At the DFT-r2SCAN level, Mn₂TaB₄ in Immm, orthorhombic shows an Im ε_inter at ħω = 3 eV of 14 and an Im ε_inter at ħω = 5 eV of 10. According to DFT-r2SCAN, RuCaO₃ in R-3c, rhombohedral has an Im ε_inter at ħω = 3 eV of 6.4 and an Im ε_inter at ħω = 5 eV of 3.5. According to DFT-r2SCAN, SnSrLiN in I4mm, tetragonal has an Im ε_inter at ħω = 0.5 eV of 10, an Im ε_inter at ħω = 0.75 eV of 14, an Im ε_inter at ħω = 1 eV of 8.8, an Im ε_inter at ħω = 1.25 eV of 4.9, an Im ε_inter at ħω = 1.5 eV of 3.4 and an Im ε_inter at ħω = 2 eV of 2.3. According to DFT-r2SCAN, AgIrY₂ in P4/mmm, tetragonal has an Im ε_inter at ħω = 3 eV of 8.2 and an Im ε_inter at ħω = 5 eV of 11. According to DFT-r2SCAN, Sc₄SbTeSe₂ in P2/m, monoclinic has an Im ε_inter at ħω = 0.5 eV of 29, an Im ε_inter at ħω = 0.75 eV of 11, an Im ε_inter at ħω = 1 eV of 22, an Im ε_inter at ħω = 1.25 eV of 12, an Im ε_inter at ħω = 1.5 eV of 9.7 and an Im ε_inter at ħω = 2 eV of 7.2. According to DFT-r2SCAN, GaNiMg₁₄ in Amm2, orthorhombic has an Im ε_inter at ħω = 3 eV of 4.4 and an Im ε_inter at ħω = 5 eV of 0.99. At the DFT-r2SCAN level, SrRuIn4 in Cmcm shows an Im ε_inter at ħω = 3 eV of 10 and an Im ε_inter at ħω = 5 eV of 5.5. At the DFT-r2SCAN level, AlZn₆Cu₂ in C2/m, monoclinic shows an Im ε_inter at ħω = 3 eV of 7.5 and an Im ε_inter at ħω = 5 eV of 4.3.